1. VPt (space group P4/mmm), +1.5% biaxial strain in the (100) plane: SCAN DOS within ~0.2 eV of E_F 0.577 states/eV per atom, mean Fermi velocity ⟨v_F⟩ 5.239 10⁵ m/s, E_strain 11.39 meV atom⁻¹, mean in-plane stress (negative in compression) 9.137 GPa
2. Zn4S3Se (space group P-4m2), at 16 GPa: BLYP+U volume 17.8 Å^3/atom